Within HISS, missing O atom near the interface of amorphous HfO2 with amorphous InGaZnO4 (a-InGaZnO4 side, 6.5 Å from interface 2, local coordination 1 Ga + 1 In + 1 Zn) (remark: one site in one model; the glass itself may hold the carrier; a nearby site is lower; a lower state of another sort isn't counted; a lower structure may be missing; the same calculation in HSE06 missed its lab check) is found to have a transition level above valence band of amorphous InGaZnO4 (+2/0) of 2.83 eV.
Sulfur at an interstitial site in aluminum nitride (at the lowest point of the migration energy curve) was studied in r²SCAN (remark: not checked against measurements), where its lowest principal value of the elastic dipole (positive if it expands the crystal) (charge 0) equals 21.7 eV, its middle principal value of the elastic dipole (positive if it expands the crystal) (charge 0) equals 22.0 eV and its highest principal value of the elastic dipole (positive if it expands the crystal) (charge 0) equals 31.6 eV.
Within rev-vdW-DF2, HBr* dissociation into Br* and H* on N-covered Mo(110) (8.0 N atoms nm⁻²) (slab area 1.12 × 10⁻¹⁴ cm² per cell) (remark: this method missed its lab check on clean surfaces' barriers; the layer rearranges into a higher form than its reference, and a lower one may exist; the barrier may be far too high, as the top wasn't joined to the reactant; any barrier to entering the layer is left out; no saddle, as the path falls straight to the products) is found to have an energy of the proposed path's top relative to the gas-phase reactant of 0.23 eV.
Within HSE06 on r²SCAN geometries, an O atom (neighbours Ga at 1.82 Å (which has 4 O), Ga at 1.82 Å (4 O), In at 2.21 Å (6 O); 2.55 Å from the defect) at an O vacancy holding one H (charge +1; as H on metal; the missing O was bonded to 1 Ga and 2 Zn; nearest metals Zn at 1.7 Å, Zn at 1.8 Å, Ga at 2.6 Å, Zn at 3.1 Å and Ga at 3.2 Å) in amorphous 1:1:2 indium-gallium-zinc oxide (remark: such values missed their lab check; a learned potential made the glass; the sign means little, as η is near 1) is found to have a quadrupole coupling C_Q of ¹⁷O of 5.49 MHz and a field-gradient asymmetry η of 0.92.
Within LAK on r²SCAN geometries, an O atom (bonded to 1 Ga and 3 Zn; 3.70 Å from the defect) at interstitial H (charge -1; as H on metal; nearest metals Zn at 1.6 Å, Zn at 1.8 Å, Ga at 2.8 Å, Ga at 2.9 Å and Ga at 3.1 Å) in amorphous Ga-Zn oxide (Ga:Zn = 1:2) (remark: such values missed their lab check; a learned potential made the glass; usually not the lowest form at this charge) is found to have a quadrupole coupling C_Q of ¹⁷O of -3.73 MHz.
Within r²SCAN+rVV10, non-polar orthorhombic (Pbcn) HfO2 with Zr on 50% of the cation sites, with the dopants filling adjacent cation planes in turn, normal to the polar phase's b axis (relaxed lattice, Hf16Zr16O64 simulation cell) is found to have a volume per cation site of 36.67 Å³.
O vacancy in amorphous In–Ga–Zn–O with a cation ratio In:Ga:Zn of 1:1:4 (model 5 (156 atoms/cell), Fermi level at EC, reservoir ½O2) was studied in HSE (remark: a learned potential made the glass; not checked against measurements), where its formation energy at the most stable site (charge 0) equals 2.50 eV.
A complex of silver at a substitutional site and hydrogen at an interstitial site in silicon (charge -1, spin 1/2, about Cs symmetry, nucleus: Si with 4 Si at 2.35 to 2.36 Å, 3.8 Å from the atom with the most spin, mean of 2 alike, the lower in axial coupling's size of 2 such) was studied in HSE (remark: not fully relaxed), where its net spin on the atom (in its Voronoi cell) equals 0.015 electrons, its net s spin on the atom (in its PAW sphere) equals 0.001 electrons and its net p spin on the atom (in its PAW sphere) equals 0.005 electrons.
wz-GaN:Ca,Si with 4.17% Ca and 4.17% Si as percentages of all cation sites (relaxed lattice parameters and positions (zero stress), one Ga44Ca2Si2N48 SQS, no configurational averaging) was studied in r²SCAN+rVV10, where its mean Born effective charge of Ga (perpendicular to c) equals 2.64 e, its mean Born effective charge of Ga (along c) equals 2.77 e, its mean Born effective charge of Ca (perpendicular to c) equals 2.17 e, its mean Born effective charge of Ca (along c) equals 2.30 e, its mean Born effective charge of Si (perpendicular to c) equals 3.14 e and its mean Born effective charge of Si (along c) equals 3.20 e.
Within r²SCAN+rVV10, the reaction C6H6 → C6H5* + H* (by C-H scission) on bare Cu(111) (0.88 nm² cell) (remark: not checked against measurements) is found to have a reaction energy (from the separated reactants to the adsorbed products) of 0.00 eV.
the reaction MoOCl4* → MoOCl3* + Cl* on Si-terminated tetragonal MoSi2(112) precovered with 19.4 Mo per nm² (1.24 nm² cell) was studied in RPBE//rev-vdW-DF2 (remark: the saddle has no imaginary mode on a rigid slab; an earlier saddle may be higher; the clean surface's value is doubtful; the top lies below the separated reactants or products), where its energy of the transition state less that on the clean surface, both relative to the gas equals -4.45 eV.
Within r²SCAN+rVV10, the reaction N-SiH2(NHtBu)* + NH3 → N-SiH2(NH2)* + tBuNH2 (co-reactant's ligand exchange; following N-H* + SiH2(NHtBu)2 → N-SiH2(NHtBu)* + tBuNH2; the grafted Si is bonded to one NH of the surface) on beta-Si3N4 (0001) surface, 6.0 NH2/nm² + 6.0 NH/nm² (slab model with a 1.50 nm² lateral cell) is found to have a H-N distance at the transition state (a bond that the reaction forms) of 1.24 Å, a Si-N distance at the transition state (a bond that the reaction forms) of 2.02 Å, a N-H distance at the transition state (a bond that the reaction breaks) of 1.36 Å, a Si-N distance at the transition state (a bond that the reaction breaks) of 1.91 Å and a lower bound on the transition state's imaginary frequency of 1226 cm-1.